Calculated properties

compound & symmetry & method & result \\
\hline
Ta2NbOs3Rh6 & C2/m & r²SCAN & average distance from Ta to its 12 nearest neighbors 2.742 Å; average distance from Nb to its 12 nearest neighbors 2.743 Å \\
HfTaPd10 & C2/m & r²SCAN & average distance from Ta to its 12 nearest neighbors 2.761 Å; average distance from Hf to its 12 nearest neighbors 2.782 Å \\
Ta3NbPd8 & C2/m & r²SCAN & average distance from Ta to its 12 nearest neighbors 2.801 Å; average distance from Nb to its 12 nearest neighbors 2.802 Å \\
TaTiCo4Al4 & Cmmm & r²SCAN & average distance from Ta to its 12 nearest neighbors 2.841 Å \\